DFT results

PBEsol on HSE06 geometries run on Al2O3 on In0.5Ga0.5As(001) with As termination, model's 4 Al atoms bonded to four O and one As in the amorphous Al2O3 in a stack (remark: atoms' shifts narrowly missed their lab check; one small model of the interface; the alloy is an ordered stand-in; the frozen core made Al's shifts 12% off in test molecules) finished: ⟨ΔEB⟩ of Al 2p (initial state, zero at the mean line inside the amorphous Al2O3) = 0.22 eV, minimum Al 2p binding-energy shift in the initial-state approximation, referenced to the mean line inside the amorphous Al2O3 layer = -0.01 eV, highest initial-state contribution to the aluminum 2p binding-energy shift relative to the mean line inside the a-Al2O3 = 0.55 eV